First-principles data

DD-r²SCAN run on 4H-SiC in P6_3mc, No. 186, complex of C on the Si site and C-site O, ground-state structure at each charge state q (remark: not checked against measurements) finished: relaxation volume at charge +1, Fermi level at the top of the valence band = -8.0 Å³, relaxation volume (charge state +1, electron reservoir at the CBM) = -7.5 Å³, slope of defect formation energy vs. (001) biaxial tensile strain, charge state +1, Fermi level at VBM = 100 meV/%, lowest slope of formation energy vs. tensile strain among defect orientations, uniaxial stress along [100], charge +1, Fermi level at the valence band maximum = -22 meV/%, maximum strain derivative of the defect formation energy over orientations, uniaxial tension along [100], charge state +1, Fermi level at the VBM = 164 meV/%
r2SCAN run on hexagonal La2O3 in P-3m1, No. 164, complex of an O vacancy defect and H at an interstitial site, ground-state structure at each charge state q (remark: the spin is unsure; not checked against measurements) finished: relaxation volume at charge -2, Fermi level at the top of the valence band = 5.3 Å³, relaxation volume (charge state -2, electron reservoir at the CBM) = 4.7 Å³
PBEsol run on quartz (SiO2) in P3_221, No. 154, As at an interstitial site, at the energy minimum of the migration path (remark: a rival form or path lies close; depends on the cell's size; not checked against measurements) finished: relaxation volume at charge -1, Fermi level at the top of the valence band = 40.0 Å³, relaxation volume (charge state -1, electron reservoir at the CBM) = 27.5 Å³
DD-r²SCAN run on zincite (ZnO), Zn-site Ga, ground-state structure at each charge state q (remark: not checked against measurements) finished: relaxation volume at charge +1, Fermi level at the top of the valence band = 0.9 Å³, relaxation volume (charge state +1, electron reservoir at the CBM) = 3.4 Å³, slope of defect formation energy vs. (001) biaxial tensile strain, charge state +1, Fermi level at VBM = -23 meV/%, dE_f/dε (uniaxial stress ∥ [100], tensile ε > 0, q = +1, E_F = E_VBM) = -6 meV/%